DFT results

| Crystal | Case | Functional | Remark | Result |
|---|---|---|---|---|
| NH3(ads) → NH2(ads) + H(ads) on Ir(111) at a Cl precoverage of 7.8 nm⁻² | 1.03 nm² cell | harmonic transition-state theory on RPBE//rev-vdW-DF2 | the layer rearranges into a higher form than its reference, and a lower one may exist; the search may have missed a lower arrangement of the layer | log10 of the forward rate constant in s⁻¹ at 200 °C -7.1; log10 of the forward rate constant in s⁻¹ at 300 °C -3.5; log10 of the forward rate constant in s⁻¹ at 400 °C -0.9; common logarithm of the rate constant of the back reaction in s⁻¹ per site, at 300 °C and unit coverages 9.6; log10 of the reactive uptake coefficient at 300 °C, excluding site blocking by the layer -13.7 |
| N2O(ads) → NO(ads) + N(ads) on Ru(0001) at an O precoverage of 9.8 nm⁻² | 1.02 nm² cell | harmonic transition-state theory on RPBE//rev-vdW-DF2 | the barrier may be too high, as the path starts above the reactants' lowest state | log10 of the forward rate constant in s⁻¹ at 200 °C 0.6; log10 of the forward rate constant in s⁻¹ at 300 °C 2.6; log10 of the forward rate constant in s⁻¹ at 400 °C 4.0; common logarithm of the rate constant of the back reaction in s⁻¹ per site, at 300 °C and unit coverages -2.4; log10 of the reactive uptake coefficient at 300 °C, excluding site blocking by the layer -12.6 |
| the reaction MoOCl3* → MoCl3* + O* on Mo(110) precovered with 14.3 Zn per nm² | 1.12 nm² cell | harmonic transition-state theory on r2SCAN+rVV10//rev-vdW-DF2 | the same calculation in rev-vdW-DF2 missed its lab check on clean surfaces' barriers; may be too fast, as any rise to the separated fragments isn't counted | log10 of the forward rate constant in s⁻¹ at 200 °C -6.4; log10 of the forward rate constant in s⁻¹ at 300 °C -3.0; log10 of the forward rate constant in s⁻¹ at 400 °C -0.6; log10 of the fraction of gas-phase collisions with the surface that lead to reaction at 300 °C -1.5 |
| dissociation of adsorbed CHCHCCHO into adsorbed CHCHCCO and H on Rh(100) | - | harmonic transition-state theory on optB88-vdW//rev-vdW-DF2 | the same calculation in rev-vdW-DF2 missed its lab check on barriers | log10 of the forward rate constant in s⁻¹ at 200 °C 6.5; log10 of the forward rate constant in s⁻¹ at 300 °C 7.7; log10 of the forward rate constant in s⁻¹ at 400 °C 8.6; common logarithm of the rate constant of the back reaction in s⁻¹ per site, at 300 °C and unit coverages 7.2 |
| the reaction CH3CNCH3* → CH3NCCH2* + H* on Al/Cu-terminated η2-CuAl(001) (axes b < c < a) | - | harmonic transition-state theory on r2SCAN+rVV10//rev-vdW-DF2 | the same calculation in rev-vdW-DF2 missed its lab check on barriers | log10 of the forward rate constant in s⁻¹ at 200 °C 0.4; log10 of the forward rate constant in s⁻¹ at 300 °C 2.4; log10 of the forward rate constant in s⁻¹ at 400 °C 3.9; common logarithm of the rate constant of the back reaction in s⁻¹ per site, at 300 °C and unit coverages 4.1 |